Task: estimate the LAK on r2SCAN geometries result for the nearest metal to an H on metal at an O vacancy holding one H (charge -1; with two electrons trapped on metals) in amorphous indium gallium zinc oxide with an atomic ratio of In:Ga:Zn = 1:1:4 (remark: such values missed their lab check; a learned potential made the glass; most sites may ionize in a larger cell; some sites include a lasting rearrangement of the glass; most sites are probably less stable than at charge +1).
Answer: average absolute value of e²qQ/h (C_Q) for ⁷¹Ga at 5 such sites occupied by gallium 13.9 MHz, minimum magnitude of C_Q(⁷¹Ga) over 5 such Ga sites 7.0 MHz, maximum absolute ⁷¹Ga quadrupolar coupling constant C_Q among 5 sites where that atom is Ga 24.1 MHz and 1σ dispersion of the absolute quadrupole coupling constant C_Q of gallium-71 over 5 sites occupied by gallium 6.2 MHz

Q: What does LAK on r2SCAN geometries give for an H atom (neighbours Zn at 1.74 Å (which has 3 O), In at 2.00 Å (5 O); nearest O at 2.67 and 2.87 Å) at an O vacancy holding one H (charge +1; as H on metal; the missing O was bonded to 2 In and 1 Zn; nearest metals Zn at 2.0 Å, In at 2.1 Å, In at 2.5 Å, Zn at 2.8 Å and Zn at 3.2 Å) in amorphous ternary oxide containing indium and zinc in a mole ratio of 1 to 5 (remark: such values missed their lab check, which had only other elements; a learned potential made the glass)?
A: The ²H QCC (C_Q) is 0.056 MHz and the asymmetry η_Q of the quadrupole coupling tensor is 0.17.

Q: What does harmonic transition-state theory on r2SCAN+rVV10//rev-vdW-DF2 give for the reaction Al(CH3)(Cp)* → Al(CH3)* + (Cp)* on Al/Ru-terminated RuAl(110) (remark: the same calculation in rev-vdW-DF2 missed its lab check on barriers; an adsorbate's ring lies on the surface, and has nearly left its metal; the slab's lower magnetic state isn't used)?
A: The log₁₀ of the forward rate constant k_f (s⁻¹) at 200 °C is 11.8, the log₁₀ of the forward rate constant k_f (s⁻¹) at 300 °C is 12.0 and the log₁₀ of the forward rate constant k_f (s⁻¹) at 400 °C is 12.2.

Q: What does DFT (r2SCAN) give for K on Zn's site in MgZn7Se8 (F-43m) (an ordered alloy, on the 4b site with 4 Se neighbours at a mean 2.47 Å)?
A: The shortest K–Se bond length, q = 0 is 2.86 Å and the Δr(K) from the lattice site, q = 0 is 0.41 Å.